Calculated properties

Within a dielectric-dependent hybrid with spin–orbit coupling, the Ba$_{0.5}$Pb$_{0.5}$Hf$_{0.5}$Ti$_{0.5}$O$_3$/LaInO$_3$ interface, strained to LaInO$_3$ (001) is found to have an E$_v$(first layer) - E$_v$(second layer) of 0.272 eV, a calculated band gap of the first layer of 3.604 eV and a calculated band gap of the second layer of 4.780 eV.
Within a dielectric-dependent hybrid with spin–orbit coupling, the β-Al$_{0.75}$In$_{0.5}$Ga$_{0.75}$O$_3$/β-Al$_{0.25}$In$_{0.25}$Ga$_{1.5}$O$_3$ interface, strained to β-Al$_{0.25}$In$_{0.25}$Ga$_{1.5}$O$_3$ (010) (remark: this method failed a lab check: barrier for holes) is found to have an E$_v$(first layer) - E$_v$(second layer) of 0.000 eV.